DFT results

[RPA@r²SCAN] Hf₂InN (R3m): ΔE_f = -1.02 eV/atom
[DFT (PBEsol)] Co₄Ni₃Ga (I4/mmm): ΔE_f = -0.07 eV/atom
[PET-OMat-S (machine-learned potential)] Zn4TeSSe2 (Cm): ΔE_f = -0.65 eV/atom
[DFT-LDA] BaSrHgPb (F-43m): ΔE_f = -0.67 eV/atom
[r2SCAN meta-GGA] Mg₆CdAl (P4/mmm): ΔE_f = -0.03 eV/atom
[r2SCAN meta-GGA] CrAg₃Se₄ (P4̄3m) (remark: doubtful: it includes the strain energy of another functional's geometry): ΔE_f = -0.19 eV/atom
[r2SCAN meta-GGA] Ni₂Mn (P3̄m1) (remark: not the ground state; doubtful): ΔE_f = -0.04 eV/atom
[r²SCAN+D3(BJ)] AuSnBi (C2) (remark: doubtful: it includes the strain energy of another functional's geometry): ΔE_f = 0.03 eV/atom
[r²SCAN+rVV10] ScHfPt₄Si₂ (Amm2): ΔE_f = -1.17 eV/atom
[HSE06 hybrid DFT] MoSe₂ (C2/m) (remark: doubtful: it includes the strain energy of another functional's geometry): ΔE_f = -0.62 eV/atom [lab value: MoSe2 (P63/mmc): formation enthalpy = -234.4 kJ/mol (298 K, fluorine combustion calorimetry)]
[PET-OMAD-S (machine-learned potential)] TiZnCu (P6/mmm): ΔE_f = -0.18 eV/atom
[r2SCAN meta-GGA] MgHg3Se3Te (P3m1): ΔE_f = -0.51 eV/atom
[SevenNet-0 (machine-learned potential)] NaAgSe (Cmme) (remark: doubtful: it relaxed to a cell whose proportions differ from the given one's by over 8%): ΔE_f = -0.60 eV/atom
[DFT (PBEsol)] Ta5V3N8 (Amm2): ΔE_f = -1.25 eV/atom
[r2SCAN meta-GGA] RbCdInCl₆ (P312): ΔE_f = -1.59 eV/atom
[LAK] MgCd₃SeTe₃ (Amm2) (remark: doubtful: it includes the strain energy of another functional's geometry): ΔE_f = -0.74 eV/atom
[AM05] Fe5Pt4Pd (Pmmm) (remark: doubtful: it includes the strain energy of another functional's geometry): ΔE_f = -0.17 eV/atom
[mBEEF] Ba₂FeTaO₆ (Fm3̄m), P4/mmm chemical order, 100% hetero-pairs (remark: not the ground state; doubtful: it includes the strain energy of another functional's geometry): ΔE_f = -2.87 eV/atom
[r2SCAN meta-GGA] SnS₂O₈ (C2/m) (remark: doubtful: it includes the strain energy of another functional's geometry): ΔE_f = -1.40 eV/atom [lab value: SnS2O8 (phase not stated): formation enthalpy = -393.4 kcal/mol (single crystal, 298 K)]
[DFT-LDA] PbMgSn₂Se₄ (Cmmm): ΔE_f = -0.70 eV/atom
[HSE06 hybrid DFT] CuInSn (R3̄m) (remark: doubtful: it includes the strain energy of another functional's geometry): ΔE_f = 0.08 eV/atom
[HSE06 hybrid DFT] Ge₂O₃ (R3̄) (remark: doubtful: it includes the strain energy of another functional's geometry): ΔE_f = -1.50 eV/atom
[SevenNet-0 (machine-learned potential)] SnPbGe₃Si (Cc): ΔE_f = 0.15 eV/atom
[DFT (PBEsol)] In₄SnSe₄ (Pa3̄): ΔE_f = -0.44 eV/atom
[PET-MAD-S 1.6 (machine-learned potential)] GeSe (Pm3̄m): ΔE_f = 0.30 eV/atom [lab value: GeSe (Pnma): formation enthalpy = -50.3 kJ/mol (298.15 K)]
[PET-MAD-S 1.6 (machine-learned potential)] BeCu₂ZrS₄ (Ama2): ΔE_f = -1.05 eV/atom
[DFT (PBEsol)] AgAlS2 (Ama2): ΔE_f = -0.67 eV/atom
[optB86b-vdW] In6C3N2 (R-3m) (remark: doubtful: it includes the strain energy of another functional's geometry): ΔE_f = 0.64 eV/atom
[MS-PBEl] Ti₆AlPb (P6̄m2) (remark: doubtful: it includes the strain energy of another functional's geometry): ΔE_f = -0.19 eV/atom
[optB88-vdW] NiPtCuAl3 (Pmm2) (remark: doubtful: it includes the strain energy of another functional's geometry): ΔE_f = -0.29 eV/atom
[DFT (PBEsol)] KBa₂BiO₅ (Immm): ΔE_f = -1.94 eV/atom
[DFT (PBEsol)] AgCuIn₂Te₄ (I4̄2m): ΔE_f = -0.22 eV/atom